{"compound": "CuCdAlSe3", "space_group": "Cm", "method": "r²SCAN", "remark": "doubtful", "harmonic average of the effective mass of holes over crystal directions [m_e]": 0.341}
{"compound": "ZnCdInPN4", "space_group": "Pc, no. 7", "method": "WC", "remark": "doubtful: it includes the strain energy of another functional's geometry", "formation energy [eV per atom]": -0.4}
{"compound": "TiNi2Si2", "space_group": "P4/mbm, no. 127", "method": "LAK", "computed band gap [eV]": 0.0}
{"compound": "Zn4Pt2GaSi", "space_group": "P-6m2", "method": "r2SCAN+rVV10+SOC", "mean density of states in a window of roughly ±0.2 eV centred on E_F [states/eV per atom]": 0.146}
{"compound": "Li2TlAsI6", "space_group": "R-3, no. 148", "system": "[0001] axis strained uniaxially by +2%", "method": "GGA-PBEsol", "computed direct gap E_g,dir [eV]": 1.976}
{"compound": "Ba2CoAgC", "space_group": "P4/mmm, no. 123", "system": "P = 1.5 GPa", "method": "r²SCAN", "softest optical mode frequency at q = 0 (negative if unstable) [cm⁻¹]": 29.29}
{"compound": "MoNi2Ga", "space_group": "P4/mmm, no. 123", "method": "DFT-LDA", "mean density of states in a window of roughly ±0.2 eV centred on E_F [states/eV per atom]": 0.822}
{"compound": "PdAuIn2", "space_group": "P4/mmm, no. 123", "system": "P = 10 GPa", "method": "r²SCAN", "softest optical mode frequency at q = 0 (negative if unstable) [cm⁻¹]": 72.23}
{"compound": "Sb4Se3", "space_group": "R-3m, no. 166", "system": "uniaxial [1-100] strain of +2%, laterally clamped", "method": "optPBE-vdW", "computed band gap [eV]": 0.0}
{"compound": "LaYGa2", "space_group": "Amm2, no. 38", "method": "DFT-LDA", "mean density of states in a window of roughly ±0.2 eV centred on E_F [states/eV per atom]": 0.790, "mean magnitude of the group velocity on the Fermi surface [10⁵ m/s]": 2.487}
{"compound": "GeSnS3Te", "space_group": "P3m1", "system": "-1% biaxial strain in the (0001) plane", "method": "r2SCAN+D3(BJ)", "mean atomic volume [Å³/atom]": 23}
{"compound": "As4SOSe4", "space_group": "Cm, no. 8", "method": "HSE06+D3(BJ)", "remark": "doubtful: the cell and its end members may not have kept one structure", "ΔE_mix vs. C2/m As2SSe2 and C2/m As2OSe2 [meV/atom]": 26.67}
{"compound": "W6GeSi2", "space_group": "P-62m, no. 189", "method": "PET-OMat-S (machine-learned potential)", "formation energy [eV per atom]": 0.1}
{"compound": "TiMoC", "space_group": "Cm", "method": "GGA-PBEsol", "mean atomic volume [Å³/atom]": 12}
{"compound": "Ag2CdGeTe4", "space_group": "I-42m, no. 121", "method": "WC", "computed band gap [eV]": 0.0}
{"compound": "ordered PbGe0.5Si2.5", "space_group": "P3m1, no. 156", "system": "cell parameters taken from Sn2GeSi5", "method": "r²SCAN", "mean nearest-neighbor separation [angstrom]": 2.446, "average Pb-site bond length (4 nearest neighbors) [angstrom]": 2.576}